Computed values

| crystal | space group | system | method | remark | result | observed |
|---|---|---|---|---|---|---|
| Sc<sub>2</sub>SbSe | P-6m2 | (11-20) face, 9.8 Å thick film | r2SCAN+SOC | - | calculated band gap 0.0 eV | - |
| Ag<sub>2</sub>TlAsS<sub>4</sub> | I222 | (100) face, 10.0 Å thick film | WC | doubtful: the cells may differ in a second way, such as a distortion that only some of them made, so their differences needn't come from the stated change | ionization potential 5.1 eV | - |
| Mn2Fe2Co | R3m | - | GGA-PBEsol | - | energy of formation 0.0 eV per atom | - |
| anti-NiAs-type rhodium monoboride | - | (10-10) face, 8.7 Å thick film | DFT-LDA | - | density of states within about 0.2 eV of the Fermi level 0.244 states/eV per atom | - |
| Fe<sub>2</sub>NiP | I-4 | - | DFT-LDA | - | density of states within about 0.4 eV of the Fermi level 0.846 states/eV per atom; spin polarisation near the Fermi level -28.07 %; largest spin moment on one atom 2.252 μB | - |
| CsLi2Br3 | P-4m2 | Te substituting for Br (4-fold site), 1 in 24 | PET-OMat-S (machine-learned potential) | - | substitution energy 3.0 eV | - |
| KICl<sub>2</sub> (potassium dichloroiodate) | C2/c | neutral V<sub>I</sub>, 32-site supercell, all Δμ = 0 relative to the elemental phases | GGA-PBEsol | - | defect formation energy 1.6 eV | - |
| RbNa5As2 | Immm | - | r²SCAN | - | lattice constant a 4.984 Å; lattice constant b 8.914 Å; lattice constant c 11.46 Å | - |
| Ge<sub>2</sub>TeSe<sub>2</sub>S<sub>4</sub> | C2/m | - | r2SCAN+rVV10 | - | mean distance from Se to its 3 nearest neighbours 2.549 Å; mean distance from S to its 3 nearest neighbours 2.547 Å | - |
| Pd<sub>3</sub>Pt<sub>3</sub>AlIn | C2/m | - | HSE | - | energy of formation -0.7 eV per atom | - |
| orthorhombic dicobalt silicide | - | (110) face, 5.8 Å thick film | GGA-PBEsol | - | density of states within about 0.2 eV of the Fermi level 1.115 states/eV per atom; spin polarisation near the Fermi level -40.83 %; largest spin moment on one atom 1.072 μB | - |
| Ag<sub>2</sub>CuSbSe<sub>4</sub> | I-42m | (100) face, 14.3 Å thick film | BEEF-vdW | - | calculated band gap 0.0 eV | - |
| Zn<sub>2</sub>In<sub>2</sub>O<sub>5</sub> | R3m | (11-20) face, 6.9 Å thick film | r²SCAN | - | electron affinity 4.6 eV | - |
| Nb<sub>9</sub>Mo<sub>7</sub> | Pm-3m | Ta<sub>Nb</sub> (next to 8 Nb), substitution level 1/18 | HSE | - | density of states within about 0.4 eV of the Fermi level 0.637 states/eV per atom | - |
| Li2TiF6 | P42/mnm | O substituting for F (site 1 of 2), 8.33% O | HSE | - | calculated widest gap near the Fermi level 3.366 eV; calculated gap between filled and empty levels 3.366 eV; net spin moment of the cell 1 μB; largest spin moment on one atom 0.754 μB | - |
| low-cristobalite beryllium fluoride | - | (001) face, 6.6 Å thick film | HSE12 | doubtful: it includes the strain energy of another functional's geometry | surface energy 0.7 J/m² | - |
| Fe<sub>2</sub>Ga<sub>2</sub>S<sub>5</sub> | P6<sub>3</sub>/mmc | ultrathin sheet, 1 monolayer | r2SCAN+rVV10 | not the ground state | cleavage energy 0.3 J/m² | - |
| M-type gadolinium tantalate | - | Lu<sub>Gd</sub>, substitution level 1/4 | SOGGA | - | net spin moment of the cell 21 μB; largest spin moment on one atom 6.786 μB | - |
| Ta<sub>4</sub>NbFe | C2/m | - | HSE12s | - | density of states within about 0.4 eV of the Fermi level 0.780 states/eV per atom; spin polarisation near the Fermi level -8.86 %; largest spin moment on one atom 3.390 μB | - |
| Mg<sub>3</sub>YCu<sub>3</sub> | - | slab cut parallel to the (0001) plane, approximately 9 Å thick, indexed in the ordered unit cell, with Zn on the outermost Mg sites | HSE12s | - | work function 3.8 eV | - |
| BaPt<sub>2</sub>AsSb | P2<sub>1</sub>/m | (010) face, 9.3 Å thick film | r2SCAN+rVV10 | doubtful: it includes the strain energy of another functional's geometry | surface energy 0.9 J/m² | - |
| CaRhSiN | P4/nmm | - | MACE-MPA-0 (machine-learned potential) | - | bulk modulus 109 GPa | - |
| gamma-H4NBr | P4/nmm | sheet, 2 layers | r2SCAN+D3(BJ) | - | hole mass (harmonic mean over directions) 8.190 m_e | - |
| CsH (cesium hydride) | P-6m2 | neutral V<sub>Cs</sub>, 36-atom host supercell | HSE | doubtful: the moment doesn't fit the electron count, so bands are partly filled on this k-mesh | calculated widest gap near the Fermi level 3.541 eV; calculated gap between filled and empty levels 0.000 eV; net spin moment of the cell 0.750 μB; largest spin moment on one atom 0.027 μB | CsH (Fm-3m): band gap = 4.4 eV (at zero pressure) |